With harmonic transition-state theory on rev-vdW-DF2, we obtain for the dissociation of adsorbed H$_2$O to adsorbed OH and H on Ru(10$\bar{1}$5) with 1.8 preadsorbed acetylacetonate ligands per nm² (1.69 nm² cell, acac: acetylacetonate) (remark: this method missed its lab check on clean surfaces' barriers) a lg(k$_{rev}$/s⁻¹) at 300 °C, site-normalised, unit coverages of 0.0.
With harmonic transition-state theory on RPBE//rev-vdW-DF2, we obtain for the reaction Mo(CH3C(O)CC(CH3)O)(acac)* → Mo(acac)* + CH3C(O)CC(CH3)O* on Mo(110) precovered with 11.4 O per nm² (1.75 nm² cell, acac: acetylacetonate) (remark: the layer has a lower arrangement that the search missed; the layer rearranges into a higher form than its reference, and a lower one may exist; the barrier may be too low, as DFT didn't follow the whole path) a lg(k$_{rev}$/s⁻¹) at 300 °C, site-normalised, unit coverages of -16.4.
Calculations on CH$_3$CH$_2$I* → CH$_3$CHI* + H* on Rh(111) already carrying 3.0 × 10¹⁴ CH$_2$CHCH$_2$/cm² (1.01 nm² cell) with harmonic transition-state theory on rev-vdW-DF2 (remark: this method missed its lab check on clean surfaces' barriers; the layer rearranges into a higher form than its reference, and a lower one may exist; an adsorbed state may be short-lived; the barrier may be too high, as the path starts above the reactants' lowest state) yield a lg(k$_{rev}$/s⁻¹) at 300 °C, site-normalised, unit coverages of 7.6.
Calculations on the dissociation of adsorbed BH$_3$ into adsorbed BH$_2$ and H on Cl-precovered Ir(111) (7.8 Cl atoms per nm²) (1.03 nm² cell) with harmonic transition-state theory on rev-vdW-DF2 (remark: this method missed its lab check on clean surfaces' barriers; the layer rearranges into a higher form than its reference, and a lower one may exist; an adsorbed state may be short-lived; the search may have missed a lower arrangement of the layer; the saddle is mainly another motion than the bond's breaking; further bonds break past the saddle) yield a lg(k$_{rev}$/s⁻¹) at 300 °C, site-normalised, unit coverages of 13.1.